Relaxed structures from a DFT study of an Al vacancy near the interface of pseudomorphic Al0.25Ga0.75N on GaN(0001)

They can include metastable forms and reference structures, such as a clean host or a free molecule. Learned potentials proposed many of the starting structures, and made any amorphous part.

A periodic cell (Al19Ga140N160, charge -2, net moment 1 μB), relaxed in r2SCAN:
319
Lattice="12.7344 0 0 0 11.0283 0 0 0 25.7721" pbc="T T T"
N -0.001 1.842 0.719
N 3.171 1.836 0.678
N 6.366 1.836 0.716
N 9.561 1.836 0.678
N 1.587 4.599 0.716
N 4.77 4.574 0.719
N 7.962 4.574 0.72
N 11.145 4.598 0.716
N -0.001 7.359 0.679
N 3.167 7.361 0.72
N 9.566 7.361 0.721
N 1.589 10.109 0.721
N 4.758 10.121 0.72
N 7.974 10.12 0.72
N 11.143 10.109 0.721
N 6.367 7.35 0.947
Ga 1.592 0.92 1.333
Ga 4.765 0.926 1.324
Ga 7.966 0.926 1.324
Ga 11.139 0.919 1.333
Ga -0.001 3.681 1.337
Ga 3.178 3.668 1.325
Ga 6.366 3.675 1.334
Ga 9.554 3.667 1.326
Ga 1.583 6.44 1.327
Ga 4.746 6.415 1.294
Ga 7.987 6.414 1.295
Ga 11.15 6.44 1.328
Ga -0.001 9.187 1.334
Ga 3.185 9.19 1.339
Ga 6.366 9.223 1.292
Ga 9.547 9.189 1.34
N 1.59 0.919 3.3
N 4.77 0.925 3.296
N 7.962 0.925 3.297
N 11.142 0.919 3.3
N 3.177 3.672 3.297
N 6.366 3.675 3.303
N 9.554 3.672 3.297
N 12.733 3.676 3.303
N 1.585 6.434 3.298
N 4.763 6.427 3.294
N 7.969 6.427 3.294
N 11.147 6.434 3.298
N 3.18 9.192 3.307
N 6.365 9.203 3.293
N 9.552 9.192 3.307
N 12.733 9.189 3.301
Ga -0.001 1.839 3.923
Ga 3.181 1.839 3.925
Ga 6.366 1.838 3.919
Ga 9.551 1.839 3.925
Ga 1.591 4.597 3.921
Ga 4.772 4.594 3.916
Ga 7.96 4.594 3.916
Ga 11.141 4.597 3.921
Ga -0.001 7.352 3.927
Ga 3.181 7.351 3.918
Ga 6.366 7.352 3.888
Ga 9.551 7.351 3.918
Ga 1.59 10.109 3.924
Ga 4.775 10.113 3.917
Ga 7.957 10.112 3.917
Ga 11.142 10.109 3.924
N -0.001 1.839 5.888
N 3.182 1.839 5.889
N 6.366 1.837 5.885
N 9.551 1.839 5.889
N 1.59 4.596 5.887
N 4.774 4.594 5.884
N 7.959 4.594 5.884
N 11.142 4.596 5.887
N -0.001 7.353 5.89
N 3.181 7.353 5.886
N 6.366 7.353 5.87
N 9.551 7.353 5.886
N 1.59 10.111 5.889
N 4.773 10.111 5.885
N 7.959 10.111 5.885
N 11.143 10.111 5.889
Ga 1.59 0.92 6.516
Ga 4.775 0.919 6.513
Ga 7.957 0.919 6.513
Ga 11.142 0.92 6.516
Ga 3.183 3.678 6.514
Ga 6.366 3.676 6.511
Ga 9.549 3.678 6.514
Ga 12.733 3.678 6.516
Ga 1.592 6.434 6.515
Ga 4.777 6.435 6.505
Ga 7.955 6.435 6.505
Ga 11.14 6.434 6.515
Ga -0.001 9.191 6.516
Ga 3.183 9.191 6.513
Ga 6.366 9.188 6.505
Ga 9.549 9.191 6.513
N 1.59 0.92 8.476
N 4.774 0.92 8.474
N 7.958 0.92 8.474
N 11.142 0.92 8.476
N 3.182 3.677 8.474
N 6.366 3.677 8.475
N 9.55 3.677 8.474
N 12.733 3.677 8.478
N 1.591 6.434 8.475
N 4.774 6.434 8.468
N 7.957 6.434 8.468
N 11.141 6.434 8.475
N 3.182 9.191 8.476
N 6.366 9.191 8.468
N 9.55 9.191 8.476
N 12.733 9.191 8.476
Ga -0.001 1.838 9.11
Ga 3.183 1.839 9.106
Ga 6.366 1.838 9.107
Ga 9.549 1.839 9.106
Ga 1.592 4.596 9.109
Ga 4.774 4.598 9.105
Ga 7.959 4.598 9.105
Ga 11.14 4.596 9.109
Ga -0.001 7.353 9.107
Ga 3.184 7.351 9.106
Ga 6.366 7.353 9.102
Ga 9.548 7.351 9.106
Ga 1.59 10.111 9.109
Ga 4.776 10.11 9.106
Ga 7.956 10.11 9.106
Ga 11.142 10.111 9.109
N -0.001 1.836 11.066
N 3.182 1.839 11.06
N 6.366 1.836 11.064
N 9.55 1.839 11.06
N 1.593 4.597 11.066
N 4.772 4.598 11.063
N 7.96 4.598 11.063
N 11.139 4.597 11.066
N -0.001 7.353 11.06
N 3.183 7.35 11.063
N 6.366 7.353 11.056
N 9.55 7.35 11.063
N 1.588 10.112 11.066
N 4.777 10.111 11.063
N 7.955 10.111 11.063
N 11.144 10.112 11.066
Ga 1.592 0.921 11.707
Ga 4.773 0.92 11.705
Ga 7.959 0.92 11.705
Ga 11.14 0.921 11.707
Ga -0.001 3.677 11.696
Ga 3.183 3.676 11.706
Ga 6.366 3.677 11.694
Ga 9.549 3.675 11.706
Ga 1.589 6.435 11.706
Ga 4.776 6.435 11.705
Ga 7.956 6.435 11.705
Ga 11.143 6.435 11.706
Ga -0.001 9.189 11.707
Ga 3.183 9.191 11.694
Ga 6.366 9.189 11.704
Ga 9.549 9.191 11.694
N 6.366 3.677 13.637
N 12.733 3.677 13.64
N 3.182 9.191 13.638
N 9.549 9.191 13.638
N 1.622 0.939 13.663
N 4.743 0.938 13.661
N 7.989 0.938 13.661
N 11.11 0.938 13.663
N 3.182 3.641 13.662
N 9.549 3.641 13.662
N 1.559 6.452 13.662
N 4.805 6.452 13.66
N 7.926 6.452 13.66
N 11.172 6.452 13.662
N 6.366 9.155 13.66
N 12.733 9.155 13.662
Ga -0.001 1.84 14.29
Al 3.183 1.839 14.274
Ga 6.366 1.84 14.286
Al 9.549 1.839 14.274
Ga 1.59 4.596 14.289
Ga 4.775 4.596 14.287
Ga 7.957 4.596 14.287
Ga 11.142 4.596 14.289
Al -0.001 7.353 14.274
Ga 3.183 7.353 14.287
Al 6.366 7.353 14.272
Ga 9.549 7.353 14.287
Ga 1.591 10.11 14.287
Ga 4.774 10.11 14.287
Ga 7.957 10.11 14.287
Ga 11.141 10.11 14.287
N 3.182 1.839 16.16
N 9.55 1.839 16.161
N -0.001 1.876 16.238
N 6.366 1.874 16.233
N 1.559 4.578 16.236
N 4.805 4.578 16.234
N 7.927 4.578 16.234
N 11.173 4.578 16.236
N -0.001 7.353 16.16
N 3.183 7.389 16.234
N 6.366 7.353 16.157
N 9.549 7.389 16.234
N 1.621 10.093 16.235
N 4.744 10.092 16.233
N 7.988 10.092 16.233
N 11.111 10.093 16.235
Al 6.366 3.676 16.848
Al 3.183 9.191 16.846
Al 9.549 9.191 16.846
Ga 1.598 0.924 16.855
Ga 4.769 0.923 16.855
Ga 7.963 0.923 16.855
Ga 11.134 0.924 16.855
Ga 3.183 3.67 16.856
Ga 9.549 3.67 16.856
Al 12.733 3.679 16.851
Ga 1.585 6.438 16.855
Ga 4.783 6.439 16.857
Ga 7.949 6.439 16.857
Ga 11.147 6.439 16.855
Ga 6.366 9.181 16.856
Ga 12.733 9.184 16.855
N 6.366 3.674 18.725
N 12.733 3.679 18.734
N 3.181 9.192 18.724
N 9.551 9.192 18.724
N 1.623 0.94 18.802
N 4.741 0.94 18.797
N 7.991 0.94 18.797
N 11.108 0.94 18.802
N 3.181 3.639 18.799
N 9.551 3.639 18.799
N 1.557 6.453 18.798
N 4.809 6.454 18.797
N 7.923 6.453 18.797
N 11.175 6.453 18.799
N 6.366 9.151 18.797
N 12.733 9.153 18.8
Ga -0.001 1.848 19.422
Al 3.185 1.84 19.419
Ga 6.366 1.846 19.426
Al 9.547 1.84 19.419
Ga 1.587 4.595 19.426
Ga 4.784 4.594 19.427
Ga 7.948 4.594 19.427
Ga 11.144 4.595 19.425
Al -0.001 7.352 19.419
Ga 3.187 7.361 19.426
Al 6.366 7.353 19.436
Ga 9.545 7.361 19.426
Ga 1.6 10.104 19.421
Ga 4.769 10.104 19.426
Ga 7.963 10.104 19.426
Ga 11.132 10.104 19.421
N 3.181 1.839 21.297
N 9.552 1.839 21.297
N -0.001 7.354 21.296
N 6.366 7.353 21.303
N -0.001 1.882 21.37
N 6.366 1.866 21.37
N 1.56 4.581 21.372
N 4.812 4.566 21.357
N 7.92 4.566 21.358
N 11.173 4.581 21.371
N 3.179 7.4 21.356
N 9.553 7.399 21.357
N 1.619 10.095 21.368
N 4.731 10.09 21.355
N 8.001 10.089 21.355
N 11.112 10.094 21.368
Ga 1.601 0.926 21.981
Ga 4.767 0.91 21.992
Ga 7.965 0.91 21.992
Ga 11.131 0.926 21.981
Al -0.001 3.685 21.983
Ga 3.194 3.675 21.993
Al 6.366 3.674 21.983
Ga 9.538 3.674 21.992
Ga 1.595 6.448 21.992
Ga 4.798 6.445 22.046
Ga 7.934 6.445 22.047
Ga 11.137 6.448 21.991
Al 3.187 9.189 21.98
Ga 6.365 9.166 22.046
Al 9.545 9.188 21.98
Ga 12.733 9.181 21.98
N 1.613 0.932 23.935
N 11.119 0.932 23.935
N 4.711 0.97 23.938
N 8.02 0.97 23.938
N 3.152 3.607 23.938
N 9.579 3.607 23.937
N 6.366 3.662 23.87
N 12.733 3.678 23.872
N 4.628 6.345 23.897
N 8.101 6.346 23.899
N 1.523 6.464 23.937
N 11.207 6.464 23.937
N 3.171 9.198 23.869
N 9.56 9.197 23.869
N 12.733 9.155 23.935
N 6.365 9.36 23.897
Ga -0.001 1.848 24.528
Al 3.168 1.838 24.542
Ga 6.366 1.833 24.516
Al 9.564 1.838 24.541
Ga 1.594 4.609 24.518
Ga 4.777 4.607 24.515
Ga 7.955 4.606 24.516
Ga 11.137 4.609 24.519
Ga 3.204 7.347 24.517
Ga 9.527 7.348 24.518
Al 12.733 7.358 24.543
Ga 1.598 10.101 24.529
Ga 4.788 10.1 24.515
Ga 7.943 10.1 24.516
Ga 11.133 10.101 24.529

A periodic cell (Al19Ga140N160, charge -2, net moment 1 μB), relaxed in r2SCAN:
319
Lattice="12.7344 0 0 0 11.0283 0 0 0 25.7721" pbc="T T T"
N 0 1.841 0.723
N 3.175 1.833 0.682
N 6.366 1.837 0.72
N 9.559 1.841 0.681
N 1.587 4.595 0.719
N 4.77 4.577 0.722
N 7.96 4.58 0.731
N 11.145 4.598 0.723
N 3.178 7.353 0.721
N 9.561 7.358 0.732
N 12.733 7.354 0.681
N 1.593 10.105 0.724
N 4.77 10.11 0.721
N 7.971 10.119 0.724
N 11.143 10.11 0.725
N 6.384 7.341 0.891
Ga 1.597 0.916 1.339
Ga 4.771 0.911 1.33
Ga 7.962 0.918 1.334
Ga 11.138 0.921 1.341
Ga 0.002 3.68 1.347
Ga 3.185 3.67 1.333
Ga 6.358 3.677 1.349
Ga 9.55 3.672 1.343
Ga 1.597 6.44 1.332
Ga 4.812 6.446 1.295
Ga 7.934 6.444 1.331
Ga 11.147 6.44 1.344
Ga 6.372 9.149 1.296
Ga 0.001 9.184 1.34
Ga 3.197 9.181 1.343
Ga 9.54 9.194 1.354
N 1.59 0.917 3.304
N 4.77 0.923 3.301
N 7.965 0.925 3.303
N 11.143 0.918 3.304
N -0.001 3.675 3.309
N 3.177 3.668 3.302
N 6.367 3.674 3.314
N 9.557 3.669 3.306
N 1.585 6.433 3.301
N 4.754 6.417 3.315
N 7.989 6.415 3.331
N 11.151 6.433 3.307
N 0 9.187 3.304
N 3.183 9.189 3.311
N 6.369 9.215 3.316
N 9.553 9.19 3.316
Ga 0.001 1.836 3.929
Ga 3.184 1.837 3.929
Ga 6.366 1.836 3.925
Ga 9.551 1.836 3.933
Ga 1.594 4.596 3.925
Ga 4.771 4.597 3.925
Ga 7.963 4.592 3.934
Ga 11.142 4.596 3.93
Ga 3.188 7.346 3.924
Ga 9.553 7.348 3.936
Ga 0.003 7.35 3.933
Ga 6.367 7.351 3.861
Ga 1.595 10.105 3.927
Ga 4.782 10.109 3.924
Ga 7.953 10.111 3.928
Ga 11.143 10.107 3.93
N 0 1.838 5.893
N 3.182 1.837 5.894
N 6.367 1.834 5.893
N 9.553 1.837 5.896
N 1.591 4.595 5.892
N 4.774 4.588 5.896
N 7.96 4.587 5.901
N 11.143 4.595 5.894
N 0.001 7.352 5.896
N 3.179 7.353 5.896
N 6.368 7.351 5.869
N 9.557 7.354 5.902
N 1.59 10.109 5.893
N 4.771 10.111 5.895
N 7.964 10.111 5.897
N 11.145 10.11 5.895
Ga 1.592 0.918 6.519
Ga 4.775 0.916 6.518
Ga 7.958 0.917 6.52
Ga 11.143 0.918 6.521
Ga 0.001 3.676 6.52
Ga 3.184 3.675 6.518
Ga 6.366 3.672 6.519
Ga 9.551 3.675 6.522
Ga 1.594 6.433 6.52
Ga 4.781 6.435 6.501
Ga 7.953 6.435 6.503
Ga 11.143 6.433 6.523
Ga 0.001 9.19 6.52
Ga 3.184 9.189 6.518
Ga 6.367 9.182 6.501
Ga 9.551 9.191 6.521
N 1.59 0.918 8.48
N 4.774 0.919 8.48
N 7.958 0.919 8.482
N 11.143 0.918 8.482
N -0.001 3.675 8.483
N 3.181 3.675 8.48
N 6.366 3.674 8.484
N 9.552 3.675 8.483
N 1.591 6.431 8.481
N 4.775 6.433 8.472
N 7.958 6.433 8.473
N 11.143 6.431 8.483
N -0.001 9.19 8.482
N 3.182 9.19 8.483
N 6.367 9.189 8.472
N 9.552 9.191 8.485
Ga 0 1.836 9.112
Ga 3.183 1.837 9.109
Ga 6.366 1.836 9.112
Ga 9.55 1.837 9.111
Ga 1.592 4.595 9.112
Ga 4.774 4.597 9.106
Ga 7.959 4.597 9.107
Ga 11.141 4.595 9.114
Ga 3.185 7.349 9.107
Ga 9.548 7.349 9.108
Ga 0 7.351 9.111
Ga 6.366 7.352 9.101
Ga 1.591 10.109 9.112
Ga 4.778 10.108 9.106
Ga 7.955 10.108 9.107
Ga 11.143 10.109 9.113
N -0.001 1.835 11.07
N 3.182 1.838 11.064
N 6.366 1.835 11.07
N 9.55 1.838 11.066
N 1.593 4.596 11.07
N 4.771 4.596 11.067
N 7.961 4.596 11.068
N 11.14 4.596 11.072
N 3.183 7.349 11.067
N 9.55 7.349 11.068
N -0.001 7.352 11.066
N 6.366 7.352 11.06
N 1.588 10.111 11.07
N 4.777 10.11 11.066
N 7.955 10.11 11.068
N 11.144 10.111 11.071
Ga 1.592 0.92 11.708
Ga 4.772 0.919 11.705
Ga 7.959 0.919 11.706
Ga 11.14 0.92 11.709
Ga -0.001 3.676 11.698
Ga 3.183 3.674 11.706
Ga 6.366 3.676 11.694
Ga 9.549 3.674 11.707
Ga 1.59 6.434 11.707
Ga 4.776 6.434 11.704
Ga 7.955 6.434 11.705
Ga 11.142 6.434 11.708
Ga -0.001 9.188 11.708
Ga 3.183 9.19 11.694
Ga 6.366 9.187 11.704
Ga 9.549 9.19 11.695
N 6.365 3.676 13.639
N 12.732 3.676 13.643
N 3.181 9.19 13.639
N 9.549 9.19 13.641
N 1.62 0.938 13.666
N 4.742 0.937 13.663
N 7.989 0.937 13.664
N 11.11 0.937 13.667
N 3.181 3.64 13.664
N 9.549 3.64 13.666
N 1.558 6.451 13.665
N 4.805 6.451 13.662
N 7.926 6.451 13.663
N 11.172 6.451 13.666
N 6.365 9.154 13.662
N 12.732 9.154 13.666
Al 3.182 1.838 14.273
Ga 6.365 1.838 14.284
Al 9.549 1.838 14.274
Ga 12.733 1.839 14.29
Ga 1.589 4.595 14.287
Ga 4.774 4.595 14.285
Ga 7.957 4.595 14.286
Ga 11.141 4.595 14.288
Ga 3.182 7.352 14.284
Al 6.365 7.352 14.271
Ga 9.549 7.352 14.286
Al 12.732 7.352 14.273
Ga 1.59 10.109 14.286
Ga 4.773 10.109 14.284
Ga 7.957 10.109 14.285
Ga 11.141 10.109 14.287
N 3.18 1.838 16.16
N 9.55 1.839 16.162
N 6.365 1.873 16.232
N 12.732 1.875 16.241
N 1.557 4.577 16.237
N 4.803 4.577 16.234
N 7.926 4.577 16.236
N 11.172 4.578 16.239
N 3.18 7.388 16.233
N 6.365 7.352 16.157
N 9.549 7.388 16.236
N 12.732 7.353 16.162
N 1.619 10.093 16.235
N 4.742 10.092 16.232
N 7.988 10.092 16.234
N 11.111 10.093 16.237
Al 6.364 3.674 16.843
Al 3.18 9.191 16.841
Ga 6.364 9.183 16.85
Al 9.549 9.191 16.843
Ga 1.597 0.923 16.854
Ga 4.767 0.923 16.851
Ga 7.962 0.924 16.851
Ga 11.134 0.923 16.855
Ga 3.18 3.668 16.852
Ga 9.549 3.669 16.853
Al 12.732 3.677 16.85
Ga 1.583 6.437 16.852
Ga 4.779 6.437 16.85
Ga 7.948 6.438 16.852
Ga 11.147 6.438 16.853
Ga 12.732 9.183 16.854
N 6.365 3.672 18.722
N 12.731 3.678 18.735
N 3.177 9.193 18.719
N 9.552 9.192 18.722
N 1.622 0.939 18.802
N 4.739 0.941 18.794
N 7.99 0.941 18.795
N 11.107 0.939 18.803
N 3.178 3.637 18.796
N 9.55 3.638 18.8
N 1.553 6.452 18.796
N 4.804 6.452 18.792
N 7.921 6.453 18.798
N 11.174 6.453 18.8
N 6.364 9.153 18.792
N 12.732 9.152 18.801
Al 3.183 1.839 19.419
Ga 6.364 1.843 19.424
Al 9.546 1.839 19.418
Ga 12.733 1.847 19.422
Ga 1.586 4.594 19.425
Ga 4.78 4.59 19.418
Ga 7.946 4.589 19.413
Ga 11.145 4.594 19.423
Ga 3.181 7.362 19.417
Al 6.358 7.356 19.418
Ga 9.547 7.364 19.413
Al 12.733 7.352 19.418
Ga 1.599 10.104 19.421
Ga 4.764 10.106 19.417
Ga 7.963 10.106 19.417
Ga 11.133 10.105 19.42
N 3.179 1.837 21.297
N 9.549 1.842 21.298
N 4.81 4.559 21.346
N 3.172 7.401 21.345
N 6.357 7.356 21.291
N 12.729 7.354 21.298
N 4.726 10.091 21.345
N 8.005 10.093 21.345
N 6.365 1.866 21.369
N 12.732 1.882 21.372
N 1.558 4.58 21.371
N 7.918 4.57 21.355
N 11.17 4.582 21.373
N 9.549 7.398 21.355
N 1.618 10.093 21.368
N 11.111 10.094 21.369
Ga 1.6 0.924 21.985
Ga 4.764 0.908 21.995
Ga 7.962 0.911 21.995
Ga 11.131 0.928 21.982
Al -0.001 3.684 21.986
Ga 3.191 3.671 21.995
Al 6.358 3.671 21.981
Ga 9.54 3.673 21.987
Ga 1.595 6.446 21.995
Ga 4.777 6.435 22.024
Ga 11.14 6.447 21.986
Ga 7.923 6.451 21.956
Ga -0.001 9.183 21.984
Al 3.186 9.187 21.98
Ga 6.363 9.184 22.024
Al 9.543 9.195 21.979
N 8.166 6.312 23.844
N 1.612 0.928 23.937
N 11.112 0.944 23.936
N 4.713 0.958 23.939
N 8.018 0.977 23.938
N 3.148 3.599 23.938
N 9.561 3.635 23.938
N 6.357 3.662 23.869
N 12.726 3.68 23.874
N 4.627 6.33 23.864
N 1.52 6.461 23.938
N 11.181 6.464 23.938
N 3.176 9.191 23.866
N 9.559 9.205 23.869
N 12.729 9.155 23.937
N 6.381 9.36 23.865
Ga 0.002 1.847 24.537
Ga 6.357 1.826 24.527
Ga 1.595 4.606 24.527
Ga 4.764 4.608 24.529
Ga 11.142 4.606 24.537
Ga 3.222 7.342 24.528
Ga 1.605 10.095 24.537
Ga 4.802 10.078 24.527
Ga 7.936 10.107 24.531
Ga 11.136 10.114 24.539
Al 3.17 1.829 24.55
Al 9.557 1.845 24.552
Ga 7.928 4.557 24.561
Ga 9.559 7.395 24.564
Al 12.732 7.359 24.552

A periodic cell (Al19Ga140N160, charge -1), relaxed in r2SCAN:
319
Lattice="12.7344 0 0 0 11.0283 0 0 0 25.7721" pbc="T T T"
Ga 4.715 6.396 0.368
N 4.74 4.478 0.611
N 3.061 7.375 0.611
N 3.141 1.806 0.665
N 6.343 1.793 0.713
N 9.51 1.798 0.687
N 12.695 1.825 0.716
N 1.551 4.577 0.686
N 7.916 4.576 0.737
N 11.101 4.576 0.721
N 12.661 7.335 0.673
N 1.541 10.1 0.711
N 4.74 10.071 0.732
N 11.084 10.079 0.731
N 9.421 7.316 0.772
N 7.869 10.012 0.77
Ga 1.56 0.909 1.332
Ga 4.739 0.899 1.321
Ga 7.924 0.866 1.34
Ga 11.106 0.898 1.339
Ga 6.338 3.641 1.304
Ga 9.516 3.642 1.335
Ga 3.151 3.656 1.288
Ga 12.7 3.667 1.333
Ga 1.545 6.421 1.29
Ga 11.077 6.419 1.338
Ga 3.143 9.174 1.304
Ga 12.692 9.169 1.33
Ga 9.495 9.155 1.376
Ga 7.869 6.356 1.485
Ga 6.261 9.147 1.482
N 5.917 7.09 1.641
N 5.104 6.622 3.058
N 1.616 0.947 3.294
N 4.788 0.949 3.29
N 7.988 0.947 3.305
N 11.164 0.927 3.303
N 0.034 3.692 3.294
N 3.237 3.731 3.253
N 6.424 3.683 3.271
N 9.587 3.68 3.303
N 11.205 6.443 3.303
N 1.671 6.457 3.253
N 0.026 9.201 3.293
N 3.215 9.239 3.269
N 9.577 9.201 3.338
N 8.066 6.434 3.417
N 6.417 9.277 3.415
Ga 4.869 4.664 3.78
Ga 3.294 7.401 3.78
Ga 0.021 1.854 3.924
Ga 3.212 1.882 3.91
Ga 6.387 1.854 3.921
Ga 9.579 1.852 3.935
Ga 1.634 4.621 3.896
Ga 11.177 4.606 3.928
Ga 0.065 7.365 3.915
Ga 1.615 10.131 3.915
Ga 11.173 10.121 3.936
Ga 8.009 4.588 3.962
Ga 6.54 7.45 4.038
Ga 9.642 7.369 3.974
Ga 4.792 10.157 3.957
Ga 8.016 10.165 3.975
N 4.822 4.657 5.783
N 3.264 7.363 5.782
N 0.03 1.855 5.884
N 3.214 1.872 5.87
N 6.392 1.862 5.884
N 9.584 1.855 5.896
N 1.627 4.617 5.857
N 7.998 4.604 5.913
N 11.178 4.611 5.89
N 0.054 7.369 5.875
N 9.61 7.375 5.928
N 1.628 10.127 5.876
N 4.802 10.14 5.907
N 8.005 10.142 5.929
N 11.181 10.126 5.896
N 6.432 7.388 5.954
Ga 1.626 0.941 6.509
Ga 11.175 0.935 6.526
Ga 4.798 0.951 6.523
Ga 7.988 0.953 6.538
Ga 0.04 3.695 6.512
Ga 3.232 3.719 6.471
Ga 6.387 3.706 6.499
Ga 9.592 3.688 6.535
Ga 8.022 6.443 6.549
Ga 11.201 6.446 6.531
Ga 1.658 6.456 6.473
Ga 4.823 6.46 6.507
Ga 0.038 9.206 6.516
Ga 3.218 9.196 6.495
Ga 6.403 9.236 6.548
Ga 9.593 9.213 6.549
N 3.217 3.698 8.44
N 1.631 6.451 8.441
N 1.618 0.933 8.467
N 4.795 0.937 8.476
N 7.979 0.941 8.49
N 11.167 0.932 8.482
N 0.03 3.69 8.472
N 6.382 3.695 8.463
N 9.579 3.688 8.488
N 4.801 6.448 8.462
N 7.992 6.444 8.497
N 11.178 6.444 8.485
N 0.027 9.203 8.473
N 3.207 9.195 8.459
N 6.39 9.212 8.496
N 9.577 9.205 8.502
Ga 0.026 1.85 9.111
Ga 3.204 1.862 9.1
Ga 6.383 1.857 9.115
Ga 9.576 1.851 9.122
Ga 1.625 4.614 9.093
Ga 4.795 4.612 9.11
Ga 7.981 4.603 9.117
Ga 11.171 4.606 9.119
Ga 0.038 7.363 9.104
Ga 3.21 7.363 9.109
Ga 6.393 7.366 9.112
Ga 9.585 7.362 9.126
Ga 1.617 10.121 9.105
Ga 4.791 10.125 9.113
Ga 7.982 10.129 9.128
Ga 11.173 10.123 9.122
N 0.013 1.842 11.066
N 3.193 1.85 11.055
N 6.375 1.844 11.07
N 9.562 1.843 11.071
N 1.608 4.605 11.053
N 4.783 4.604 11.064
N 7.97 4.599 11.071
N 11.153 4.601 11.073
N 0.018 7.357 11.059
N 3.196 7.355 11.063
N 6.377 7.357 11.064
N 9.565 7.354 11.078
N 1.603 10.117 11.062
N 4.784 10.118 11.068
N 7.967 10.118 11.079
N 11.159 10.116 11.075
Ga 1.605 0.925 11.707
Ga 4.779 0.928 11.71
Ga 7.967 0.928 11.716
Ga 11.153 0.926 11.714
Ga 0.015 3.682 11.697
Ga 3.192 3.682 11.71
Ga 6.374 3.683 11.704
Ga 9.56 3.68 11.715
Ga 1.603 6.438 11.71
Ga 4.787 6.439 11.712
Ga 7.967 6.438 11.713
Ga 11.159 6.439 11.713
Ga 0.014 9.192 11.711
Ga 3.192 9.195 11.7
Ga 6.374 9.194 11.712
Ga 9.562 9.196 11.705
N -0.001 3.675 13.642
N 6.361 3.675 13.647
N 3.179 9.186 13.644
N 9.546 9.188 13.648
N 1.62 0.934 13.665
N 4.739 0.935 13.667
N 7.984 0.936 13.671
N 11.108 0.935 13.669
N 3.179 3.639 13.666
N 9.546 3.639 13.67
N 1.559 6.447 13.667
N 4.802 6.448 13.667
N 7.923 6.448 13.669
N 11.172 6.449 13.669
N 6.361 9.151 13.668
N 12.732 9.151 13.668
Al 3.178 1.836 14.278
Ga 6.361 1.837 14.294
Al 9.545 1.835 14.279
Ga 12.73 1.836 14.29
Ga 1.588 4.592 14.297
Ga 4.77 4.593 14.296
Ga 7.952 4.592 14.298
Ga 11.139 4.592 14.29
Ga 3.18 7.348 14.295
Al 6.361 7.348 14.28
Ga 9.545 7.349 14.292
Al 12.731 7.348 14.28
Ga 1.589 10.105 14.292
Ga 4.769 10.105 14.294
Ga 7.952 10.106 14.293
Ga 11.137 10.106 14.291
N 3.166 1.831 16.168
N 9.533 1.827 16.167
N 6.349 1.865 16.244
N 12.716 1.864 16.24
N 1.544 4.568 16.249
N 4.789 4.569 16.246
N 7.907 4.567 16.248
N 11.155 4.566 16.239
N 6.347 7.34 16.168
N 12.719 7.341 16.169
N 3.168 7.376 16.245
N 9.53 7.376 16.241
N 1.607 10.08 16.243
N 4.726 10.078 16.244
N 7.97 10.08 16.242
N 11.093 10.081 16.24
Al 12.712 3.665 16.849
Al 9.529 9.178 16.85
Ga 1.579 0.913 16.852
Ga 4.752 0.91 16.854
Ga 7.946 0.91 16.858
Ga 11.115 0.911 16.856
Ga 3.169 3.66 16.864
Al 6.345 3.666 16.861
Ga 9.53 3.657 16.858
Ga 1.57 6.429 16.865
Ga 4.765 6.427 16.869
Ga 7.929 6.428 16.866
Ga 11.127 6.425 16.855
Al 3.165 9.175 16.857
Ga 6.348 9.167 16.865
Ga 12.713 9.172 16.854
N 6.328 3.659 18.748
N 12.696 3.658 18.734
N 3.151 9.163 18.743
N 9.518 9.171 18.731
N 1.591 0.92 18.8
N 4.713 0.917 18.798
N 7.961 0.918 18.804
N 11.075 0.919 18.806
N 3.158 3.623 18.817
N 9.519 3.618 18.805
N 1.531 6.439 18.817
N 4.778 6.434 18.818
N 7.887 6.437 18.812
N 11.138 6.433 18.801
N 6.337 9.125 18.811
N 12.697 9.136 18.802
Al 3.155 1.813 19.409
Ga 6.336 1.82 19.423
Al 9.514 1.819 19.423
Ga 12.698 1.826 19.416
Ga 1.548 4.571 19.41
Ga 7.921 4.576 19.429
Ga 11.108 4.576 19.425
Ga 9.511 7.342 19.43
Al 12.691 7.335 19.412
Ga 1.562 10.085 19.412
Ga 4.742 10.083 19.424
Ga 7.932 10.082 19.431
Ga 11.095 10.085 19.424
Ga 4.753 4.586 19.456
Ga 3.164 7.335 19.454
Al 6.33 7.33 19.458
N 3.14 1.8 21.287
N 9.506 1.811 21.306
N 6.313 7.32 21.339
N 12.671 7.332 21.291
N 6.327 1.833 21.371
N 12.686 1.852 21.368
N 1.501 4.546 21.355
N 7.883 4.543 21.361
N 4.766 4.563 21.419
N 11.122 4.557 21.376
N 3.151 7.356 21.417
N 9.5 7.373 21.366
N 1.569 10.066 21.36
N 4.694 10.064 21.356
N 7.956 10.058 21.366
N 11.06 10.065 21.376
Ga 3.123 3.63 21.948
Ga 1.516 6.408 21.949
Ga 1.55 0.897 21.968
Ga 4.727 0.881 21.988
Ga 7.926 0.873 22
Ga 11.085 0.895 21.983
Al 6.341 3.635 21.969
Ga 9.493 3.643 21.997
Al 12.675 3.652 21.975
Ga 11.077 6.421 21.998
Al 3.14 9.181 21.962
Al 9.495 9.157 21.998
Ga 12.681 9.156 21.976
Ga 4.78 6.434 22.138
Ga 7.895 6.414 22.059
Ga 6.325 9.146 22.055
N 6.346 3.599 23.85
N 3.108 9.205 23.845
N 1.55 0.903 23.924
N 4.668 0.929 23.94
N 11.065 0.897 23.94
N 3.055 3.539 23.888
N 9.516 3.572 23.949
N 12.664 3.645 23.865
N 7.976 6.333 23.922
N 1.402 6.411 23.89
N 12.671 9.123 23.934
N 9.494 9.153 23.894
N 6.303 9.266 23.916
N 7.974 0.902 23.954
N 11.108 6.433 23.952
N 4.546 6.299 24.096
Ga 4.696 4.396 24.414
Ga 2.976 7.377 24.414
Al 3.108 1.779 24.531
Ga 6.335 1.772 24.518
Al 9.51 1.797 24.549
Ga 12.675 1.818 24.526
Ga 1.519 4.565 24.499
Ga 7.91 4.589 24.527
Ga 11.075 4.576 24.524
Al 12.632 7.329 24.538
Ga 1.524 10.089 24.523
Ga 4.753 10.061 24.523
Ga 11.067 10.068 24.537
Ga 9.42 7.304 24.552
Ga 7.867 10.03 24.55
